{"compound": "Al2 Ga2 Yb1", "space_group": "I4/mmm", "method": "HISS", "mean density of states in a window of roughly ±0.4 eV centred on E_F [states/eV per atom]": 0.251}
{"compound": "GaAl5PAs5", "space_group": "R3", "system": "neutral As vacancy (site 1 of 3), 24-atom cell", "method": "DFT (r2SCAN)", "remark": "doubtful", "total magnetic moment per cell [Bohr magnetons]": 1.001}